Computed values

Calculations on N6 Ta3 Y1 (P21/m) with r2SCAN meta-GGA yield an electron density of states mass of 1.2 m_e, an effective density of conduction states at 300 K of 3.2e+19 per cm³, a distance to the next conduction band of 0.57 eV, a hole mass of 0.79 m_e, a hole density of states mass of 1.3 m_e and an effective density of valence states at 300 K of 3.6e+19 per cm³. Calculations on Al2 O6 W1 (P-31m) with r2SCAN meta-GGA yield an electron density of states mass of 7.1 m_e, an effective density of conduction states at 300 K of 4.7e+20 per cm³, a distance to the next conduction band of 0.00 eV, a hole mass of 0.93 m_e, a hole density of states mass of 1.3 m_e and an effective density of valence states at 300 K of 3.9e+19 per cm³. Calculations on Ag5 Ce1 Ra2 S6 (C2/m) with r2SCAN meta-GGA yield an electron density of states mass of 1.0 m_e, an effective density of conduction states at 300 K of 2.6e+19 per cm³, a distance to the next conduction band of its spin of 0.09 eV, a hole density of states mass of 22 m_e, an effective density of valence states at 300 K of 2.5e+21 per cm³ and a distance to the next valence band of its spin of 0.89 eV. With r2SCAN+rVV10, we obtain for Mg1 Mn2 O8 (P-3m1) an electron density of states mass of 6.4 m_e, an effective density of conduction states at 300 K of 4e+20 per cm³, a distance to the next conduction band of 0.00 eV, a hole mass of 3.4 m_e, a hole density of states mass of 12 m_e and an effective density of valence states at 300 K of 9.8e+20 per cm³. With r2SCAN meta-GGA, we obtain for Li1 O12 Te2 V3 (P-1) an electron density of states mass of 6.2 m_e, an effective density of conduction states at 300 K of 3.9e+20 per cm³, a distance to the next conduction band of 0.03 eV, a hole mass of 2.3 m_e, a hole density of states mass of 3.0 m_e and an effective density of valence states at 300 K of 1.3e+20 per cm³. With r2SCAN+U, we obtain for Mo2 Na1 O13 P3 (P21/c) an electron density of states mass of 5.1 m_e, an effective density of conduction states at 300 K of 2.9e+20 per cm³, a distance to the next conduction band of its spin of 0.00 eV, a distance to the conduction bottom of the other spin of 0.12 eV, a hole mass of 3.5 m_e and a hole density of states mass of 3.2 m_e. With r2SCAN meta-GGA, we obtain for K3Na2TiF9 (P-3m1) an electron density of states mass of 32 m_e, an effective density of conduction states at 300 K of 4.5e+21 per cm³, a distance to the next conduction band of 0.00 eV, a hole mass of 7.2 m_e, a hole density of states mass of 19 m_e and an effective density of valence states at 300 K of 2e+21 per cm³. Calculations on RbCoF3 (Pm-3m) with r2SCAN+U yield an electron density of states mass of 37 m_e, an effective density of conduction states at 300 K of 5.6e+21 per cm³, a distance to the next conduction band of its spin of 0.77 eV, a hole mass of 13 m_e, a hole density of states mass of 23 m_e and an effective density of valence states at 300 K of 2.7e+21 per cm³. With r2SCAN+rVV10, we obtain for ordered K0.5Na0.5GaCl4 (R-3) an electron density of states mass of 0.56 m_e, an effective density of conduction states at 300 K of 1e+19 per cm³, a distance to the next conduction band of 0.67 eV, a hole mass of 13 m_e, a hole density of states mass of 22 m_e and an effective density of valence states at 300 K of 2.6e+21 per cm³. With r2SCAN+U+rVV10, we obtain for Cl6 In2 K1 Ti1 (P-1) an electron density of states mass of 3.4 m_e, an effective density of conduction states at 300 K of 1.6e+20 per cm³, a distance to the next conduction band of its spin of 0.00 eV, a distance to the conduction bottom of the other spin of 0.61 eV, a hole mass of 2.3 m_e and a hole density of states mass of 2.1 m_e. Calculations on C7H2Ag2O6 (C2/c) with r2SCAN+rVV10 yield an electron density of states mass of 13 m_e, an effective density of conduction states at 300 K of 1.2e+21 per cm³, a distance to the next conduction band of 0.00 eV, a hole mass of 2.8 m_e, a hole density of states mass of 2.7 m_e and an effective density of valence states at 300 K of 1.1e+20 per cm³. Calculations on Cd2 Cl8 Pu1 Rb1 (P-1) with r2SCAN+rVV10 yield an electron density of states mass of 18 m_e, an effective density of conduction states at 300 K of 2e+21 per cm³, a distance to the next conduction band of its spin of 0.02 eV, a distance to the conduction bottom of the other spin of 1.02 eV, a hole density of states mass of 20 m_e and an effective density of valence states at 300 K of 2.3e+21 per cm³. Calculations on Cs4 Se14 Zr3 (C2/c) with r2SCAN+rVV10 yield an electron density of states mass of 5.4 m_e, an effective density of conduction states at 300 K of 3.1e+20 per cm³, a distance to the next conduction band of 0.08 eV, a hole mass of 1.6 m_e, a hole density of states mass of 1.9 m_e and an effective density of valence states at 300 K of 6.7e+19 per cm³. Calculations on Ba2 F1 H3 (Pmc21) with r2SCAN meta-GGA yield an electron density of states mass of 1.6 m_e, an effective density of conduction states at 300 K of 5.1e+19 per cm³, a distance to the next conduction band of 0.00 eV, a hole mass of 3.3 m_e, a hole density of states mass of 5.3 m_e and an effective density of valence states at 300 K of 3e+20 per cm³. Calculations on Cr1 F6 Mg1 Rb1 (Imma) with r2SCAN+U yield an electron density of states mass of 4.2 m_e, an effective density of conduction states at 300 K of 2.2e+20 per cm³, a distance to the next conduction band of its spin of 0.83 eV, a distance to the conduction bottom of the other spin of 1.19 eV, a hole mass of 11 m_e and a hole density of states mass of 8.7 m_e. Calculations on Ni5P6TeO24 (R3) with r2SCAN+U yield an electron density of states mass of 6.1 m_e, an effective density of conduction states at 300 K of 3.8e+20 per cm³, a distance to the next conduction band of its spin of 0.09 eV, a hole mass of 11 m_e, a hole density of states mass of 8.4 m_e and an effective density of valence states at 300 K of 6.1e+20 per cm³. Calculations on O6 Rb2 Te1 Ti1 (R3) with r2SCAN meta-GGA yield an electron density of states mass of 1.9 m_e, an effective density of conduction states at 300 K of 6.5e+19 per cm³, a distance to the next conduction band of 1.49 eV, a hole mass of 14 m_e, a hole density of states mass of 15 m_e and an effective density of valence states at 300 K of 1.5e+21 per cm³. With r2SCAN+rVV10, we obtain for thallous triiodide (R-3m) an electron density of states mass of 1.1 m_e, an effective density of conduction states at 300 K of 2.7e+19 per cm³, a distance to the next conduction band of 3.29 eV, a hole mass of 0.66 m_e, a hole density of states mass of 3.2 m_e and an effective density of valence states at 300 K of 1.4e+20 per cm³. Calculations on O6 Pa1 Ta1 Tl2 (Fm-3m) with r2SCAN meta-GGA yield an electron density of states mass of 19 m_e, an effective density of conduction states at 300 K of 2e+21 per cm³, a distance to the next conduction band of 0.15 eV, a hole mass of 0.55 m_e, a hole density of states mass of 1.4 m_e and an effective density of valence states at 300 K of 4e+19 per cm³. With r2SCAN+rVV10, we obtain for C16H15NO8 (P-1) an electron density of states mass of 3.1 m_e, an effective density of conduction states at 300 K of 1.4e+20 per cm³, a distance to the next conduction band of 0.10 eV, a hole mass of 9.4 m_e, a hole density of states mass of 6.7 m_e and an effective density of valence states at 300 K of 4.3e+20 per cm³. With r2SCAN+U, we obtain for CuNi2TeO6 (P1) an electron density of states mass of 6.2 m_e, an effective density of conduction states at 300 K of 3.9e+20 per cm³, a distance to the next conduction band of its spin of 1.83 eV, a distance to the conduction bottom of the other spin of 0.89 eV, a hole mass of 5.1 m_e and a hole density of states mass of 7.2 m_e. With r2SCAN meta-GGA, we obtain for Na5TlSn3 (P21/c) an electron density of states mass of 0.47 m_e, an effective density of conduction states at 300 K of 8.1e+18 per cm³, a distance to the next conduction band of 0.08 eV, a hole mass of 0.62 m_e, a hole density of states mass of 1.2 m_e and an effective density of valence states at 300 K of 3.1e+19 per cm³. With r2SCAN+rVV10, we obtain for La2BiAs3 (Imm2) an electron density of states mass of 0.49 m_e, an effective density of conduction states at 300 K of 8.7e+18 per cm³, a distance to the next conduction band of 0.67 eV, a hole mass of 0.39 m_e, a hole density of states mass of 0.53 m_e and an effective density of valence states at 300 K of 9.6e+18 per cm³. With r2SCAN meta-GGA, we obtain for NaEuPS4 (P21/m) an electron density of states mass of 1.3 m_e, an effective density of conduction states at 300 K of 3.5e+19 per cm³, a distance to the next conduction band of its spin of 0.40 eV, a distance to the conduction bottom of the other spin of 0.00 eV, a hole density of states mass of 20 m_e and an effective density of valence states at 300 K of 2.2e+21 per cm³. With r2SCAN meta-GGA, we obtain for Tl2Cu2US4 (C2/m) an electron density of states mass of 4.3 m_e, an effective density of conduction states at 300 K of 2.2e+20 per cm³, a distance to the next conduction band of its spin of 0.07 eV, a distance to the conduction bottom of the other spin of 0.44 eV, a hole mass of 1.6 m_e and a hole density of states mass of 2.4 m_e. Calculations on S4 Sm1 Tb1 Tl2 (P2/m) with r2SCAN+rVV10 yield an electron density of states mass of 2.0 m_e, an effective density of conduction states at 300 K of 7.2e+19 per cm³, a distance to the next conduction band of 0.03 eV, a hole mass of 0.36 m_e, a hole density of states mass of 0.39 m_e and an effective density of valence states at 300 K of 6e+18 per cm³. With r2SCAN meta-GGA, we obtain for gadolinium titanate (Cmc21) an electron density of states mass of 5.6 m_e, an effective density of conduction states at 300 K of 3.3e+20 per cm³, a distance to the next conduction band of its spin of 0.01 eV, a distance to the conduction bottom of the other spin of 0.03 eV, a hole mass of 4.6 m_e and a hole density of states mass of 5.3 m_e. Calculations on Co2Si-type distrontium germanide with r2SCAN meta-GGA yield an electron density of states mass of 0.35 m_e, an effective density of conduction states at 300 K of 5.3e+18 per cm³, a distance to the next conduction band of 0.29 eV, a hole mass of 0.61 m_e, a hole density of states mass of 1.4 m_e and an effective density of valence states at 300 K of 4.2e+19 per cm³. Calculations on C15H11NO3 (P-1) with r2SCAN+rVV10 yield an electron density of states mass of 8.5 m_e, an effective density of conduction states at 300 K of 6.2e+20 per cm³, a distance to the next conduction band of 0.01 eV, a hole mass of 3.2 m_e, a hole density of states mass of 5.3 m_e and an effective density of valence states at 300 K of 3.1e+20 per cm³. With r2SCAN+U, we obtain for Ba3 O9 Pu1 U2 (Cm) an electron density of states mass of 1.1 m_e, an effective density of conduction states at 300 K of 3.1e+19 per cm³, a distance to the next conduction band of its spin of 0.07 eV, a distance to the conduction bottom of the other spin of 0.51 eV, a hole density of states mass of 22 m_e and an effective density of valence states at 300 K of 2.5e+21 per cm³. With r2SCAN+rVV10, we obtain for ordered Mg0.5Zn0.5Se (Pmc21) an electron density of states mass of 0.18 m_e, an effective density of conduction states at 300 K of 1.9e+18 per cm³, a distance to the next conduction band of 0.91 eV, a hole mass of 1.4 m_e, a hole density of states mass of 2.0 m_e and an effective density of valence states at 300 K of 7.3e+19 per cm³. With r2SCAN+U, we obtain for elpasolite Cs2LiCeCl6 an electron density of states mass of 22 m_e, an effective density of conduction states at 300 K of 2.6e+21 per cm³, a distance to the next conduction band of its spin of 0.00 eV, a distance to the conduction bottom of the other spin of 0.86 eV, a hole density of states mass of 25 m_e and an effective density of valence states at 300 K of 3.2e+21 per cm³.